Calculated properties

A neutral Cu interstitial in KO4I [I41/a] (24-atom cell) was studied in RPBE, where its net spin moment of the cell equals 1 μB and its largest spin moment on one atom equals 0.441 μB.
Within r2SCAN, F substituting for O in a sheet of Tl2O (1 in 12) (remark: doubtful) is found to have a net spin moment of the cell of 0.482 μB and a largest spin moment on one atom of 0.003 μB.
A neutral vacant magnesium site in a sheet of MgI2 (magnesium diiodide) (36-site supercell) was studied in PBEsol, where its net spin moment of the cell equals 1.996 μB and its largest spin moment on one atom equals 0.139 μB.
Within PBE, cadmium replacing copper in delafossite CuYO2 [#166] (14.3% Cd doping) (remark: doubtful: the moment doesn't fit the electron count, so bands are partly filled on this k-mesh) is found to have a net spin moment of the cell of 0.793 μB and a largest spin moment on one atom of 0.151 μB.
Within PBE, indium replacing molybdenum in 2H-molybdenum(IV) sulfide (+1% biaxial strain in the (0001) plane, 1/8 doping) (remark: doubtful) is found to have a net spin moment of the cell of 0.001 μB and a largest spin moment on one atom of 0.000 μB.
Germanium replacing boron (site 1 of 2) in beta-LaSc3B4O12 (12.5% Ge doping) was studied in PBEsol, where its net spin moment of the cell equals 1 μB and its largest spin moment on one atom equals 0.092 μB.
Cobalt replacing silicon (next to 3 Si and 1 Sn) in SnSi3 [#160] (1 out of 21) was studied in PBEsol (remark: doubtful), where its net spin moment of the cell equals 0.335 μB and its largest spin moment on one atom equals 0.188 μB.
Within PBE, hafnium replacing yttrium (site 2 of 2) in Y2TaNbO8 [#5] (1 out of 4) is found to have a net spin moment of the cell of 1 μB and a largest spin moment on one atom of 0.343 μB.